DFT results

double perovskite Cs2AgSbCl6 in No. 225, neutral native Cs interstitial (Cs_{i}), 30-atom cell, chemical potentials of the pure elements; PBE; defect formation energy 0.1 eV
Cu2Al3 in No. 2, neutral antisite Al on the Cu sublattice (AlCu), copper-rich, 35 atoms/cell; PBEsol; defect formation energy 0.7 eV
FeB-type HfSi in Pnma, neutral Hf vacancy, 32-atom cell, Hf-rich; r2SCAN; defect formation energy 3.7 eV
SiGe in No. 44, neutral antisite Ge on the Si sublattice (GeSi) (site 5 of 5), germanium-rich, 30 atoms/cell; PBEsol; defect formation energy 0.0 eV
Ge5Si3 in Cm, neutral Ge interstitial, 32-atom cell, Si-rich; PET-MAD-S 1.6 (machine-learned potential); defect formation energy 3.9 eV
NbWSi4 in No. 12, neutral Si vacancy (VSi) (next to 2 Nb, 5 Si and 3 W), 36-atom cell, chemical potentials of the pure elements; SevenNet-l3i5 (machine-learned potential); defect formation energy 1.7 eV
BiSbTe3 in No. 26, neutral Bi vacancy (VBi) (site 2 of 2), 40-atom cell, chemical potentials of the pure elements; PET-OMat-S+D3(BJ) (machine-learned potential); defect formation energy 1.7 eV
CsP4F13 in No. 82, neutral F vacancy (VF) (site 3 of 4), 36-atom cell, chemical potentials of the pure elements; LDA (remark: doubtful: it includes the strain energy of another functional's geometry); defect formation energy 4.9 eV
InGaAl2O6 in No. 146, neutral native Ga interstitial (Ga_{i}), 40-atom cell, chemical potentials of the pure elements; MACE-MPA-0+D3(BJ) (machine-learned potential); defect formation energy 5.5 eV
LiPbOI in C2/m, neutral I interstitial, 24-atom cell, from the pure elements; LAK (remark: doubtful: it includes the strain energy of another functional's geometry); defect formation energy 1.2 eV
GeSi2N4 in Cc, neutral N vacancy (site 1 of 4), 28-atom cell, from the pure elements; PBE; defect formation energy 3.9 eV
Zn2InGa3O8 in No. 166, neutral Li interstitial (Li_{i}), 28-atom cell, chemical potentials of the pure elements; SevenNet-0 (machine-learned potential); defect formation energy -0.3 eV
TaSiC2 in No. 156, neutral H interstitial (H_{i}), 36-atom cell, chemical potentials of the pure elements; PBEsol; defect formation energy 0.7 eV
Zr2PtNiSn2 in No. 160, neutral antisite Ni on the Sn sublattice (NiSn) (10-fold site), 24-atom cell, chemical potentials of the pure elements; PBEsol; defect formation energy 3.5 eV
CoNi3Si8 in No. 221, neutral native Ni interstitial (Ni_{i}), 24-atom cell, chemical potentials of the pure elements; r2SCAN (remark: doubtful: it includes the strain energy of another functional's geometry); defect formation energy 1.0 eV
In2GaAl3As6 in No. 12, neutral Al vacancy (VAl) (site 2 of 2), 36-atom cell, chemical potentials of the pure elements; PBE+D4 (remark: doubtful: it includes the strain energy of another functional's geometry); defect formation energy 1.5 eV